DFT results

DFT-HSE06 gives ZrNF in F-43m a theoretical band gap of 4.62 eV.